Calculated properties

amorphous 3:1:2 indium-gallium-zinc oxide, O atom (bonded to 2 In and 1 Zn; 2.10 Å from the defect) at interstitial H (charge +1; as a hydroxyl; nearest metals Zn at 2.2 Å, Ga at 2.5 Å, In at 2.6 Å, In at 2.9 Å and In at 2.9 Å) by HSE06 on r2SCAN geometries (remark: such values missed their lab check; a learned potential made the glass) -> electric quadrupole coupling constant C_Q of the O-17 nucleus 4.07 MHz
bond scission of adsorbed CNH₂ that gives CNH* and H* on molybdenum (110) by rev-vdW-DF2 (remark: not checked against measurements) -> ΔE of reaction with adsorbates at infinite separation -0.66 eV
amorphous In-Ga oxide (In:Ga = 1:5), Ga atom (bonded to 5 O; 3.56 Å from the defect) at an O vacancy holding one H (charge -1; as H on metal; the missing O was bonded to 3 Ga; nearest metals Ga at 2.1 Å, Ga at 2.2 Å, Ga at 2.3 Å, Ga at 3.1 Å and Ga at 3.7 Å) by DFT (r2SCAN) (remark: not checked against measurements; a learned potential made the glass; metals trap two of the electrons, and in HSE06 such forms are almost never as stable as charge +1; includes a lasting rearrangement of the glass; without the cell's charged background, about 0.2 eV higher per unit of positive charge; with the core hole its sign may differ) -> initial-state Ga 1s core-level binding energy shift relative to the Ga average in the defect-free film -0.03 eV, initial-state contribution to the Ga 1s binding energy shift, referenced to the same atom with no defect present -0.21 eV
amorphous In-Zn mixed oxide with a molar In-to-Zn ratio of 1:2, In atom (bonded to 6 O at 2.11 to 2.41 Å), defect-free, quenched sample 2 by LAK on r2SCAN geometries (remark: such values missed their lab check, which had only other elements; a learned potential made the glass) -> indium-115 quadrupolar coupling C_Q -217 MHz
amorphous In-Ga-Zn oxide (In:Ga:Zn = 10:1:1), In atom (bonded to 5 O at 2.05 to 2.33 Å), defect-free, quenched sample 2 by LAK on r2SCAN geometries (remark: such values missed their lab check, which had only other elements; a learned potential made the glass) -> indium-115 quadrupolar coupling C_Q -157 MHz
gaseous Zn(CH2Ph), name: (benzyl)zinc by ωB97M-V//ωB97X-D3(BJ) (remark: not checked against measurements) -> adiabatic ionization energy 6.81 eV
gas-phase dissociative ionization e⁻ + SiF2(OEt) → SiF(OEt)⁺ + F + 2 e⁻ by ωB97M-V//ωB97X-D3(BJ) (remark: not checked against measurements) -> thermochemical threshold Eth(0 K) 13.69 eV
amorphous In-Ga-Zn oxide (In:Ga:Zn = 2:3:1), O atom (bonded to 1 In and 2 Ga; 3.16 Å from the defect) at an O vacancy (charge 0; the missing O was bonded to 2 In, 1 Ga and 1 Zn; nearest metals Ga at 1.6 Å, In at 1.7 Å, Zn at 2.1 Å, In at 2.5 Å and In at 3.5 Å) by HSE06 on r2SCAN geometries (remark: such values missed their lab check; a learned potential made the glass) -> electric quadrupole coupling constant C_Q of the O-17 nucleus 4.97 MHz
dissociative electron attachment to gas-phase RhOI yielding RhO⁻ + I by B2GP-PLYP-D3(BJ)//ωB97X-D3(BJ) (remark: not checked against measurements) -> thermochemical threshold Eth(0 K) 0.96 eV
hydroxylated monoclinic ZrO2(-111), with 4.5 bridging OH per nm², H2 adsorbed on a full inhibitor layer of butanethiol (bound by BuSH + OH* → C4H9S* + H2O; 3.0 per nm²), 1.33 nm² cell, gas at 10 Pa by transition-state theory on HSE06-D3(BJ)//r2SCAN+rVV10 (remark: r2SCAN+rVV10 missed its lab check on layers' densities and losses; the reference surface relaxed to a lower form) -> log10 θ_mol,eq (fractional, non-reactive) at 250 °C -9.3
unsupported 8-cation-layer Hf₀.₅Zr₀.₅O₂ (010) slab cleaved from the centrosymmetric orthorhombic Pbcn phase, indexed on a 4.9 × 5.7 × 5.2 Å cell, Hf and Zr in alternate planes, bare by r2SCAN+rVV10 (remark: not checked against measurements) -> layer-averaged cation Bader charge (cation layer 7, numbered from the side with the higher vacuum level) 2.67 e, layer-averaged cation Bader charge (cation layer 8, numbered from the side with the higher vacuum level) 2.60 e
4H-SiC, point defect B_C, 4H polytype, charge 0, spin 1/2, on the quasi-cubic site of C, about C1 symmetry, nucleus: Si with 3 C at 1.87 to 1.91 Å and 1 B at 1.97 Å, 1.97 Å from the atom with the most spin by hybrid DFT (HSE06) (remark: the isotropic part lacks core polarization) -> ²⁹Si Fermi contact term -13.9 MHz, anisotropic ²⁹Si hyperfine constant b (A∥ = a + 2b) -15.8 MHz
single Rh adatom at an A-type step on Rh(111) by transition-state theory on PBEsol (remark: the same calculation in r2SCAN+rVV10 missed its lab check on barriers) -> rate constant k(25 °C) per path for terrace hops 3.1e+09 s⁻¹, rate constant k(100 °C) per path for terrace hops 1.2e+10 s⁻¹, rate constant k(250 °C) per path for terrace hops 5.3e+10 s⁻¹
TiSi₂ (#70), C54 structure, axes b < a < c, in tension along [011], other stresses relaxed by DFT (r2SCAN) (remark: past the first instability in r2SCAN) -> true tensile stress at 12.5% strain 26.2 GPa, true tensile stress at 15% strain 27.7 GPa, true tensile stress at 17.5% strain 28.4 GPa, true tensile stress at 20% strain 27.5 GPa
CHNH on (010)-oriented NiSi with a mixed Ni/Si terminating layer (crystal axes chosen so that b < a < c) by r2SCAN+rVV10//rev-vdW-DF2 (remark: the same calculation in rev-vdW-DF2 missed its lab check) -> formation energy relative to CH₄(g), NH₃(g) and H₂(g) 0.71 eV
adsorbed SiCl₃OH on the Ru/Si-terminated (110) surface of CsCl-type RuSi by detailed balance with unit sticking on rev-vdW-DF2 (remark: this method missed its lab check on binding energies) -> log10(kd/s⁻¹) for desorption at 200 °C 11.6, log10(kd/s⁻¹) for desorption at 300 °C 12.5, log10(kd/s⁻¹) for desorption at 400 °C 13.1
monoclinic HfO₂ (#14), Nb_Hf-V_O pair, on the O site with 4 Hf neighbours at a mean 2.20 Å, net spin 0 μB at charge +1 and 1 μB at charge 0 by hybrid DFT (HSE06) (remark: such values missed their lab check) -> lattice relaxation energy in charge state +1, starting from the relaxed structure of charge state 0 0.84 eV, Huang-Rhys parameter for charge state +1, from the relaxed geometry of charge state 0 18, effective vibrational quantum ħΩ at charge +1 along the generalized coordinate Q between charge states +1 and 0 38 meV, lattice relaxation energy in charge state 0, starting from the relaxed structure of charge state +1 0.83 eV, Huang-Rhys parameter for charge state 0, from the relaxed geometry of charge state +1 18, effective vibrational quantum ħΩ at charge 0 along the generalized coordinate Q between charge states +1 and 0 37 meV
Sn-doped anatase TiO₂ (5 Sn replacing Ti per 8 f.u.), one quasi-random cell, stress-free, space group P2 by r2SCAN+rVV10 (remark: not checked against measurements) -> ECoN(Sn) 6, maximum atomic displacement of Sn relative to its ideal position 0.04 Å, maximum atomic displacement of O relative to its ideal position 0.13 Å
InGaZnO4 (P2/m), N on O's site next to Zn on Ga's site, Ga and Zn ordered in rows, charge +3, C1 symmetry, atom: the defect's N, with 2 O and 1 In as neighbours by DFT (r2SCAN) -> largest principal self-force constant with all other atoms frozen 41.9 eV/Å², intermediate principal value of the onsite force-constant tensor Φii (all other atoms clamped) 27.2 eV/Å², on-site force constant along the softest direction (all other atoms fixed) 5.98 eV/Å²
TiN (Fm-3m), in tension along [111], other stresses relaxed by DFT-PBEsol (remark: past the first instability in r2SCAN) -> true tensile stress at 17.5% strain 67.0 GPa, true tensile stress at 20% strain 74.5 GPa, true tensile stress at 22.5% strain 81.3 GPa, true tensile stress at 25% strain 87.4 GPa, true tensile stress at 27.5% strain 92.9 GPa, true tensile stress at 30% strain 97.8 GPa
H_i close to the Si(110)–SiO₂ boundary, 0.0 Å into the Si from interface 2, bonded to 1 O at charge +1, bonded to 1 Si at charge -1 by hybrid DFT (HSE06) (remark: one site in one model; one charge is only metastable; a charge may be bound only by the small cell; its depth differs with its charge; this method missed its lab check; includes rebonding) -> ΔQ (+1/0) 5.8 amu^½ Å
ZrO₂:Sc (Pca2₁, 6.25% cation-site substitution, 1.56% of O sites vacant for charge balance), clamped to the polar phase's (111) plane at -2% biaxial strain, in its own lowest orientation, one quasi-random Zr30Sc2O63 cell by DFT (r2SCAN) (remark: not checked against measurements) -> shortest pseudocubic lattice parameter 5.042 Å, intermediate-length cell edge in the pseudocubic setting 5.076 Å, largest of the three pseudocubic cell lengths 5.227 Å
B_S in free-standing monolayer 2H-MoS₂ by rev-vdW-DF2 (remark: not checked against measurements) -> formation energy when neutral (from α-B and α-S) 4.01 eV
pristine NiAl(110), surface Ni atom (bonded to 6 Al and 4 Ni, and to C of the adsorbate; level with the adsorbate-free surface's top heavy atom) beside intact adsorbed MgCp2, coverage 1.08 per nm² by PBEsol ΔSCF on r2SCAN+rVV10 geometries (remark: its lab check passed, but had no case like this; partly dissociated, with a bond stretched by over 18%) -> binding energy of the Ni 2p3/2 photoemission line (zero at the Fermi level, calibrated using one measured line) 852.73 eV, binding energy offset of the nickel 2p3/2 photoemission peak from the substrate's own peak -0.14 eV